{"compound": "Si5Ge3Sn2", "space_group": "Cm", "system": "P substituting for Si (site 4 of 5), 1 in 15", "method": "LDA", "remark": "doubtful", "net spin moment of the cell [μB]": 0.122, "largest spin moment on one atom [μB]": 0.008}
{"compound": "NbGeSb", "space_group": "No. 129", "system": "Pb_{Sb}, 1-in-8 replacement", "method": "PET-OMat-S (machine-learned potential)", "substitution energy [eV]": 1.03}
{"compound": "ordered In0.25Ga0.75Se", "space_group": "No. 11", "system": "free-standing 2D crystal, 2L", "method": "PET-OMAD-S+D3(BJ) (machine-learned potential)", "cleavage energy [J/m²]": 0.51}
{"compound": "PbCl2-type ThS2", "space_group": "No. 62", "system": "As_{S} (12-fold site), 1-in-16 replacement", "method": "r²SCAN", "lattice constant a [Å]": 7.298, "lattice constant b [Å]": 4.302, "lattice constant c [Å]": 8.726, "mean distance from the doped site to its 12 nearest neighbours [Å]": 3.226, "change in volume per atom [%]": 0.848}
{"compound": "NiSi", "system": "(001) film, about 14 Å thick, with Pt for the outermost Ni", "method": "r²SCAN", "density of states within about 0.2 eV of the Fermi level [states/eV per atom]": 0.305}
{"compound": "ordered InTe0.5Se0.5", "space_group": "No. 186", "method": "SevenNet-l3i5+D3(BJ) (machine-learned potential)", "volume [Å³ per atom]": 32.8}
{"compound": "CsCl-type CsBr", "system": "(110)-oriented surface, slab thickness = 12.0 Å", "method": "PBEsol", "mean distance to the nearest neighbour [Å]": 3.625, "distance between the film's outermost nuclei [Å]": 8.934, "shortest distance between two atoms [Å]": 3.614}
{"compound": "GaCr2C MAX phase", "system": "(11-20)-oriented surface, slab thickness = 4.3 Å", "method": "PBEsol", "remark": "doubtful", "work function [eV]": 4.30}